Calculated properties

We ran r²SCAN on Nb₄GaC₃ (P6₃/mmc, hexagonal) ((0001) in-plane biaxial strain of +1.6%) and found that its a is 3.203 angstrom, its cell length c is 23.62 angstrom, its ρ is 7.551 g/cc, its mean distance to the closest neighbouring atom is 2.291 angstrom, its d_min(Nb–first shell) is 2.181 angstrom and its longest Nb–neighbour distance in the first coordination sphere is 2.276 angstrom.
When KMnF₂Cl₂ (P4/mmm, tetragonal) is calculated with PBEsol, the formation energy per atom is -2.00 eV atom⁻¹.
When MgHg₄Zn₃Se₈ (P3m1, trigonal) (at the lattice parameters of MgHg₄Zn₃S₈) is calculated with GW (G0W0 from r²SCAN), the theoretical lowest direct bandgap is 1.083 eV.
We ran r²SCAN+rVV10 on HfZr2Ni4Ge4 (Immm) and found that its DOS within ~0.4 eV of EF is 0.400 states/eV per atom.